PET-MAD-S 1.6 (machine-learned potential) predicts that CuAg2AsS4 [C2, monoclinic] has a formation energy referenced to the I-42m phases of Cu3AsS4 and Ag3AsS4 of -3.719 meV per atom.
rMS-RPBEl gives Cu2AgAsS4 [C2, monoclinic] (remark: doubtful: it includes the strain energy of another functional's geometry) a formation energy referenced to the I-42m phases of Cu3AsS4 and Ag3AsS4 of 22.32 meV per atom.